Computed values

crystal  symmetry  method  current spin polarisation (positive for majority spin) [%]  lowest intraband plasma frequency over all polarization directions [eV]  maximum directional plasma frequency ωp,max [eV]  resistivity scaling figure of merit ρ0 × λ [10⁻¹⁶ Ω m²]  best-axis ρλ product [10⁻¹⁶ Ω m²]  product of bulk resistivity and mean free path along the least favourable axis [10⁻¹⁶ Ω m²]
tetragonal FeAl5  I4/mcm, No. 140  r2SCAN  0.00  2.43  3.11  27.1  22.6  30.1
trigonal Ir2Pt  P-3m1, No. 164  r2SCAN  0.00  7.26  8.65  4.7  4.3  5.7
cubic TmAl2  Fd-3m, No. 227  r2SCAN  0.00  4.00  4.00  15.2  15.2  15.2
Ti5Rh6Cu  Immm  r2SCAN  0.00  1.99  5.05  13.8  6.3  36.5
cubic MnIr2Zn  Fm-3m, No. 225  r2SCAN  0.00  4.13  4.13  12.5  12.5  12.5
tetragonal Ti2Rh  I4/mmm, No. 139  r2SCAN  0.00  3.25  4.29  15.0  13.0  21.9
C15 LaNi2  Fd-3m, No. 227  r2SCAN  0.00  3.67  3.67  15.8  15.8  15.8
GdMnAl4  Pmma  r2SCAN  -3  2.66  2.75  30.5  29.3  33.0
Mn4Al3  C2/m  r2SCAN  0.00  2.27  3.72  15.1  10.2  24.7
hexagonal Cu2HfIn  P6_3/mmc, No. 194  r2SCAN  0.00  3.59  4.19  19.2  14.8  22.6
cubic Nb6Ni16Ge7  Fm-3m, No. 225  r2SCAN  0.00  1.80  1.80  26.8  26.8  26.8
SmCo2Si2  I4/mmm  r2SCAN  0.00  3.42  5.12  14.8  10.5  18.5